Relaxed structures from a DFT study of C on In's site at the In core of the 90° Shockley partial in InP (F-43m)

They can include metastable forms and reference structures, such as a clean host or a free molecule. Learned potentials proposed many of the starting structures, and made any amorphous part.

The defect in the dipole's cell (CIn287P288, net moment 1 μB), relaxed in r2SCAN:
576
Lattice="20.4103 -20.5032 0.021 22.9027 20.5032 -0.0398 0 0 16.707" pbc="T T T"
P 16.278 -14.086 0.02
In 18.697 -13.236 0.016
P 11.419 -10.666 0.033
P 18.671 -10.673 0.012
In 13.84 -9.783 0.011
In 21.087 -9.824 0.007
P 21.132 -7.263 0.006
P 28.29 -7.311 -0.003
In 30.684 -6.467 0.016
In 23.543 -6.405 -0.001
In 8.987 -6.3 0.028
P 30.731 -3.915 -0.009
P 37.67 -3.9 0.016
P 8.919 -3.716 0.016
In 3.97 -2.974 0.015
P 36.879 2.936 0.004
P 7.905 3.004 -0.008
P 15.024 3.075 0.03
In 10.302 3.788 -0.011
In 17.385 3.907 0
In 39.286 3.851 -0.015
P 17.441 6.445 0.01
P 24.603 6.419 -0.01
P 31.887 6.357 0.038
In 12.664 7.233 -0.016
In 34.312 7.247 0.007
In 19.832 7.291 -0.007
In 27.028 7.269 -0.003
P 12.65 9.771 -0.012
P 19.84 9.84 0.003
P 27.068 9.837 -0.005
In 15.04 10.629 0.03
In 22.237 10.699 -0.01
In 29.488 10.707 0.011
P 22.186 13.257 -0.012
P 29.476 13.283 -0.008
In 17.376 14.057 0.003
In 24.591 14.111 -0.017
P 24.465 16.67 -0.031
In 19.622 17.507 -0.02
In 31.88 3.771 0.099
P 14.999 13.175 0.081
In 33.11 -3.065 0.23
In 14.517 0.573 0.187
P 33.817 -0.649 0.765
In 12.059 0.577 1.495
P 12.748 -3.681 1.935
P 35.979 -0.532 1.89
In 12.669 -6.269 2.039
P 29.991 -0.506 2
P 22.918 -0.427 2.028
In 25.373 0.435 1.972
In 40.886 0.447 2.042
In 9.09 7.237 2.021
P 22.9 20.07 2.009
P 17.631 -17.503 2.101
In 20.039 -16.649 2.094
P 19.918 -14.091 2.099
P 27.089 -14.05 2.069
In 15.028 -13.262 2.113
In 22.324 -13.243 2.09
P 15.033 -10.675 2.106
P 22.285 -10.685 2.093
P 29.465 -10.72 2.072
In 31.866 -9.902 2.087
In 10.216 -9.755 2.12
In 17.461 -9.815 2.102
In 24.686 -9.831 2.085
P 31.851 -7.368 2.085
P 24.713 -7.276 2.087
P 10.236 -7.161 2.109
P 17.508 -7.245 2.099
In 19.938 -6.399 2.094
In 27.117 -6.44 2.08
P 27.208 -3.882 2.071
P 5.239 -3.809 2.109
P 20.086 -3.836 2.088
In 22.516 -2.97 2.075
In 29.604 -3.05 2.077
In 36.505 -3.025 2.113
In 7.661 -2.909 2.14
In 15.275 -2.928 2.072
P 15.902 -0.446 2.097
In 4.822 0.432 2.092
In 18.269 0.43 2.092
P 4.388 2.972 2.077
P 11.445 3.015 2.092
P 18.516 2.984 2.084
P 25.707 2.984 2.051
In 35.563 3.697 2.105
In 28.168 3.812 2.059
In 6.732 3.918 2.055
In 13.797 3.944 2.069
In 20.907 3.86 2.08
P 35.512 6.309 2.082
P 21.008 6.417 2.082
P 28.247 6.386 2.076
P 13.851 6.474 2.093
In 30.682 7.236 2.129
In 16.253 7.274 2.098
In 23.411 7.283 2.08
P 16.249 9.817 2.114
P 23.441 9.844 2.08
P 30.71 9.824 2.097
In 18.637 10.68 2.092
In 25.853 10.702 2.08
P 18.584 13.23 2.092
P 25.82 13.265 2.074
In 20.971 14.097 2.077
In 28.236 14.132 2.08
P 20.842 16.65 2.062
In 23.227 17.518 2.053
In 34.225 -6.502 2.209
P 7.29 -0.367 2.159
P 33.04 2.864 2.233
P 34.163 -3.97 2.349
In 32.332 0.379 2.556
P 12.344 -0.447 3.857
In 28.799 0.419 4.037
In 37.225 0.422 3.987
P 30.643 -4.072 4.146
In 11.645 -2.902 4.115
P 3.56 -0.447 4.128
P 26.406 -0.448 4.129
P 39.708 -0.424 4.121
In 1.151 0.435 4.138
P 14.941 2.978 4.134
P 7.88 3.129 4.149
In 24.514 3.855 4.147
P 10.271 6.484 4.138
P 24.445 16.652 4.146
In 19.657 17.537 4.15
P 21.225 -17.518 4.189
In 23.617 -16.658 4.186
P 16.285 -14.08 4.2
P 23.512 -14.104 4.182
In 18.705 -13.233 4.189
In 25.902 -13.242 4.176
P 11.419 -10.675 4.2
P 18.675 -10.67 4.191
P 25.859 -10.696 4.177
In 28.262 -9.887 4.161
In 13.829 -9.754 4.185
In 21.093 -9.824 4.185
P 21.129 -7.263 4.184
P 28.255 -7.346 4.168
P 13.852 -7.164 4.166
In 30.664 -6.591 4.175
In 16.308 -6.368 4.192
In 23.541 -6.408 4.177
In 9.03 -6.242 4.202
P 37.71 -3.874 4.191
P 16.433 -3.806 4.195
P 23.668 -3.849 4.171
P 9.069 -3.633 4.2
In 3.944 -2.991 4.185
In 18.898 -2.968 4.18
In 26.081 -3 4.162
P 19.372 -0.438 4.209
In 14.731 0.414 4.169
In 21.797 0.438 4.161
P 29.353 2.938 4.176
P 22.095 2.989 4.159
P 36.881 2.974 4.18
In 17.33 3.842 4.162
In 39.3 3.856 4.152
In 10.276 3.952 4.16
P 31.882 6.341 4.238
P 17.418 6.398 4.181
P 24.62 6.419 4.16
In 34.312 7.235 4.169
In 12.667 7.301 4.174
In 19.813 7.262 4.17
In 27.041 7.277 4.16
P 12.651 9.834 4.175
P 19.831 9.817 4.174
P 27.082 9.849 4.164
In 15.057 10.639 4.205
In 22.228 10.684 4.17
In 29.504 10.729 4.177
P 15.029 13.175 4.249
P 22.177 13.241 4.165
P 29.51 13.313 4.163
In 17.395 14.08 4.183
In 24.579 14.096 4.159
In 8.333 0.612 4.308
In 31.861 3.75 4.314
In 32.936 -3.117 4.436
P 32.255 -0.628 5.075
In 10.811 0.589 5.555
P 30.18 -0.639 5.925
P 36.184 -0.471 6.136
In 29.594 -3.134 6.224
P 6.976 -0.442 6.223
In 40.902 0.448 6.198
In 25.32 0.453 6.247
P 11.449 3.01 6.217
In 20.906 3.849 6.244
In 28.128 3.85 6.235
In 13.833 3.87 6.223
P 13.846 6.421 6.242
In 9.066 7.291 6.227
In 23.412 7.269 6.248
P 25.802 13.241 6.247
In 28.215 14.099 6.243
P 20.847 16.653 6.241
In 23.233 17.523 6.237
P 22.925 20.078 6.216
P 17.62 -17.504 6.287
In 20.031 -16.65 6.285
P 19.915 -14.091 6.282
P 27.087 -14.06 6.28
In 15.068 -13.194 6.287
In 22.324 -13.247 6.279
P 22.286 -10.688 6.276
P 29.459 -10.674 6.265
P 15.037 -10.616 6.289
In 31.863 -9.864 6.285
In 10.215 -9.771 6.287
In 17.472 -9.799 6.28
In 24.69 -9.837 6.273
P 24.712 -7.283 6.268
P 31.853 -7.328 6.29
P 10.231 -7.182 6.284
P 17.511 -7.236 6.283
In 27.122 -6.471 6.269
In 19.941 -6.396 6.275
In 12.669 -6.298 6.289
P 27.198 -3.914 6.256
P 5.205 -3.85 6.265
P 20.08 -3.838 6.275
P 12.741 -3.712 6.307
In 22.51 -2.976 6.263
In 36.52 -3.018 6.268
In 7.614 -2.931 6.255
In 15.252 -2.936 6.308
P 22.903 -0.433 6.278
In 4.613 0.425 6.263
In 18.17 0.438 6.285
P 4.376 2.982 6.258
P 18.501 2.985 6.252
P 25.683 2.997 6.251
In 6.738 3.9 6.255
In 35.657 3.852 6.284
P 21.007 6.409 6.256
P 28.232 6.412 6.259
P 35.559 6.418 6.266
In 16.241 7.263 6.265
In 30.667 7.257 6.3
P 16.246 9.808 6.29
P 23.436 9.829 6.256
P 30.701 9.834 6.271
In 18.639 10.666 6.262
In 25.847 10.68 6.253
P 18.593 13.215 6.261
In 20.976 14.098 6.255
In 34.244 -6.505 6.353
P 15.725 -0.405 6.353
P 33.234 2.937 6.415
P 34.198 -3.963 6.45
In 33.876 0.451 6.766
P 10.472 -0.505 7.89
P 26.618 -0.44 8.248
In 29.113 0.429 8.157
In 37.373 0.404 8.195
P 23.688 -3.841 8.347
In 26.1 -2.972 8.332
In 11.279 -2.919 8.31
P 39.772 -0.442 8.304
In 8.132 0.416 8.292
P 7.94 2.982 8.303
P 22.058 2.987 8.348
P 29.392 2.972 8.298
P 15.035 3.144 8.336
In 10.278 3.939 8.275
In 17.414 3.931 8.343
In 24.482 3.859 8.338
In 39.297 3.863 8.342
P 24.595 6.416 8.348
P 10.265 6.464 8.31
In 12.669 7.269 8.32
In 19.846 7.299 8.346
P 12.655 9.803 8.336
P 27.051 9.822 8.349
In 22.241 10.697 8.346
P 29.437 13.24 8.341
P 22.184 13.252 8.346
In 17.396 14.043 8.348
In 24.587 14.101 8.338
P 24.458 16.657 8.326
In 19.644 17.503 8.332
P 21.239 -17.517 8.376
In 23.633 -16.657 8.377
P 16.28 -14.076 8.376
P 23.528 -14.099 8.37
In 18.702 -13.231 8.371
In 25.918 -13.222 8.375
P 11.415 -10.654 8.387
P 18.674 -10.668 8.369
P 25.888 -10.673 8.366
In 28.298 -9.856 8.376
In 21.091 -9.821 8.362
In 13.825 -9.742 8.39
P 21.135 -7.26 8.361
P 28.314 -7.297 8.364
P 13.851 -7.15 8.407
In 8.946 -6.379 8.371
In 16.31 -6.372 8.379
In 23.547 -6.402 8.355
In 30.71 -6.442 8.375
P 30.788 -3.877 8.35
P 37.695 -3.915 8.352
P 8.857 -3.824 8.357
P 16.439 -3.813 8.397
In 3.962 -2.989 8.36
In 18.896 -2.976 8.371
P 3.577 -0.444 8.412
P 19.28 -0.435 8.397
In 1.152 0.433 8.38
In 21.708 0.442 8.353
P 36.887 2.943 8.362
In 31.877 3.774 8.446
P 31.886 6.36 8.388
P 17.453 6.466 8.353
In 27.019 7.259 8.351
In 34.309 7.26 8.356
P 19.843 9.847 8.356
In 15.049 10.643 8.378
In 29.472 10.675 8.362
P 15.009 13.187 8.428
In 14.734 0.618 8.457
In 33.194 -3.085 8.614
P 33.941 -0.613 9.223
In 12.097 0.862 9.159
P 35.998 -0.621 10.115
P 30.024 -0.503 10.323
In 25.366 0.438 10.335
P 11.446 3.024 10.341
P 27.115 -14.11 10.449
P 22.288 -10.684 10.448
In 24.689 -9.828 10.448
P 31.847 -7.385 10.445
P 24.722 -7.274 10.441
In 27.126 -6.439 10.44
P 27.224 -3.879 10.42
In 22.514 -2.973 10.43
In 29.62 -3.047 10.428
P 22.916 -0.43 10.414
In 40.859 0.45 10.421
P 4.431 2.969 10.436
P 18.479 2.985 10.446
P 25.702 2.985 10.41
In 35.545 3.719 10.442
In 6.81 3.846 10.405
In 28.164 3.816 10.415
In 20.883 3.853 10.44
In 13.798 3.978 10.395
P 35.506 6.324 10.433
P 20.993 6.411 10.443
P 28.243 6.387 10.431
P 13.845 6.498 10.429
In 16.254 7.279 10.442
In 23.399 7.274 10.439
P 23.43 9.833 10.44
In 18.637 10.676 10.448
In 25.842 10.687 10.438
P 25.804 13.248 10.432
In 20.971 14.092 10.437
In 28.22 14.105 10.433
P 20.838 16.648 10.426
In 23.225 17.512 10.414
P 22.865 20.062 10.412
P 17.633 -17.501 10.461
In 20.041 -16.646 10.461
P 19.916 -14.091 10.456
In 15.025 -13.253 10.464
In 22.321 -13.24 10.451
P 29.471 -10.754 10.461
P 15.03 -10.666 10.463
In 31.867 -9.922 10.452
In 10.218 -9.754 10.479
In 17.46 -9.815 10.459
P 10.226 -7.16 10.466
P 17.51 -7.247 10.465
In 19.939 -6.404 10.451
In 12.623 -6.157 10.47
P 5.209 -3.838 10.458
P 20.087 -3.843 10.453
P 12.629 -3.506 10.479
In 36.513 -3.134 10.459
In 7.629 -2.967 10.469
In 15.204 -2.891 10.453
P 7.275 -0.421 10.513
In 4.809 0.425 10.479
In 18.135 0.44 10.508
In 9.111 7.195 10.453
In 30.679 7.239 10.48
P 16.247 9.819 10.464
P 30.708 9.825 10.451
P 18.583 13.226 10.451
In 34.227 -6.546 10.568
P 15.693 -0.384 10.582
P 33.03 2.882 10.587
P 34.165 -4.01 10.737
In 32.336 0.405 10.95
P 39.57 -0.435 12.434
In 28.816 0.417 12.368
In 37.076 0.419 12.393
P 21.246 -17.519 12.543
In 23.642 -16.661 12.535
P 16.273 -14.096 12.545
P 23.514 -14.11 12.537
In 25.908 -13.262 12.528
In 18.694 -13.244 12.542
P 18.673 -10.682 12.541
P 25.861 -10.714 12.531
In 28.265 -9.903 12.533
In 21.088 -9.832 12.536
In 13.825 -9.741 12.537
P 28.252 -7.361 12.528
P 21.135 -7.273 12.532
P 13.849 -7.145 12.524
In 30.661 -6.608 12.536
In 23.542 -6.41 12.525
In 16.306 -6.347 12.547
P 30.634 -4.087 12.499
P 23.676 -3.854 12.515
P 16.414 -3.784 12.545
In 3.943 -3.004 12.542
In 18.884 -2.967 12.532
In 26.084 -2.998 12.503
P 3.575 -0.458 12.516
P 26.426 -0.449 12.471
In 1.157 0.433 12.518
In 21.74 0.436 12.522
In 8.601 0.509 12.528
In 14.198 0.512 12.525
P 29.353 2.939 12.525
P 7.966 2.988 12.511
P 14.858 3.009 12.489
P 22.071 2.983 12.517
P 36.851 2.971 12.514
In 17.275 3.84 12.516
In 24.497 3.847 12.503
In 39.287 3.842 12.499
P 10.32 6.289 12.527
P 17.39 6.395 12.536
P 24.611 6.411 12.517
In 12.668 7.245 12.549
In 34.309 7.241 12.528
In 19.791 7.255 12.53
In 27.033 7.268 12.518
P 12.643 9.783 12.537
P 19.82 9.811 12.535
P 27.074 9.838 12.521
In 22.219 10.678 12.529
In 29.495 10.716 12.532
P 22.171 13.236 12.526
P 29.491 13.296 12.52
In 17.384 14.052 12.547
In 24.575 14.09 12.519
P 24.441 16.647 12.506
In 19.628 17.527 12.503
P 11.418 -10.667 12.561
In 9.009 -6.276 12.557
P 37.689 -3.896 12.572
P 8.989 -3.681 12.558
P 19.294 -0.429 12.586
In 10.378 3.707 12.582
P 31.877 6.357 12.591
In 15.048 10.601 12.567
P 15.021 13.138 12.612
In 11.415 -2.625 12.68
In 31.85 3.774 12.67
In 32.922 -3.133 12.812
P 11.307 0.046 13.05
P 32.226 -0.643 13.401
P 30.16 -0.656 14.267
P 36.094 -0.481 14.534
P 7.224 -0.414 14.503
In 40.815 0.435 14.531
P 17.608 -17.511 14.629
In 20.026 -16.662 14.627
P 19.903 -14.103 14.631
P 27.11 -14.096 14.611
In 22.311 -13.254 14.625
In 15.066 -13.214 14.635
P 22.276 -10.696 14.626
P 29.467 -10.743 14.615
P 15.045 -10.64 14.619
In 31.858 -9.897 14.643
In 17.473 -9.807 14.626
In 24.676 -9.841 14.614
P 31.841 -7.361 14.647
P 24.702 -7.288 14.616
P 10.228 -7.168 14.646
P 17.523 -7.245 14.616
In 27.108 -6.472 14.616
In 19.949 -6.402 14.618
In 12.657 -6.272 14.631
P 27.175 -3.918 14.602
P 5.203 -3.838 14.63
P 20.092 -3.846 14.608
P 12.738 -3.676 14.624
In 29.57 -3.151 14.572
In 22.518 -2.981 14.606
In 36.479 -3.024 14.643
In 7.611 -2.946 14.621
In 15.232 -2.871 14.642
P 22.917 -0.44 14.6
In 4.785 0.434 14.556
In 17.978 0.448 14.611
In 25.334 0.45 14.587
P 4.419 2.976 14.596
P 18.452 2.979 14.599
P 25.684 2.994 14.6
In 20.87 3.838 14.596
In 28.13 3.845 14.591
In 35.633 3.834 14.645
In 6.793 3.862 14.597
P 13.803 6.315 14.621
P 20.992 6.4 14.61
P 28.234 6.409 14.613
P 35.555 6.404 14.617
In 9.106 7.21 14.576
In 16.196 7.206 14.635
In 23.401 7.264 14.604
P 23.435 9.826 14.611
P 30.702 9.841 14.629
In 18.615 10.646 14.623
In 25.847 10.682 14.61
P 18.578 13.202 14.629
P 25.81 13.245 14.604
In 20.96 14.095 14.609
In 28.224 14.106 14.606
P 20.829 16.655 14.594
In 23.219 17.522 14.59
P 22.863 20.074 14.552
In 10.217 -9.762 14.652
In 34.229 -6.531 14.711
P 15.463 -0.319 14.66
C 11.162 0.738 14.704
P 11.41 2.554 14.695
In 13.761 3.732 14.656
In 30.667 7.263 14.662
P 16.225 9.762 14.654
P 34.17 -3.997 14.815
P 33.208 2.944 14.756
In 33.747 0.443 15.143
P 10.66 -0.185 16.173
In 29.127 0.419 16.516
In 11.339 -2.751 16.579
P 19.284 -0.43 16.643
P 26.626 -0.444 16.594
In 37.308 0.377 16.624
P 21.241 -17.523 16.71
In 23.635 -16.666 16.707
P 23.521 -14.108 16.708
In 25.906 -13.225 16.686
P 25.874 -10.677 16.699
In 28.283 -9.864 16.696
P 13.885 -7.206 16.691
In 16.326 -6.373 16.703
P 16.463 -3.814 16.689
P 23.685 -3.844 16.697
In 18.912 -2.972 16.697
In 26.096 -2.973 16.687
P 3.65 -0.421 16.683
P 39.732 -0.443 16.657
In 1.187 0.429 16.673
In 21.712 0.441 16.656
In 8.234 0.466 16.655
P 22.059 2.988 16.686
P 29.396 2.964 16.652
In 24.485 3.86 16.685
P 10.287 6.345 16.653
